Computed values

harmonic transition-state theory on rev-vdW-DF2 predicts that Ni–ring bond cleavage on Al-terminated Ni2Al3(10-11) (Ni(cyclo[C(CHCH3)CHCHCHCH])* → Ni* + cyclo[C(CHCH3)CHCHCHCH]*) (remark: this method missed its lab check on barriers; the surface itself rearranges) has a log10(k_f/s⁻¹) at 200 °C of -0.7, a log10(k_f/s⁻¹) at 300 °C of 1.7 and a log10(k_f/s⁻¹) at 400 °C of 3.3.

HSE06 on r2SCAN geometries predicts that an O atom (bonded to 2 In and 2 Ga; 3.09 Å from the defect) at an O vacancy (charge +2; the missing O was bonded to 1 In, 1 Ga and 1 Zn; nearest metals Ga at 2.1 Å, Zn at 2.1 Å, In at 2.2 Å, Ga at 3.1 Å and Ga at 3.3 Å) in amorphous In-Ga-Zn oxide (In:Ga:Zn = 3:2:1) (remark: such values missed their lab check; a learned potential made the glass) has a ¹⁷O quadrupole coupling constant (C_Q) of 2.49 MHz.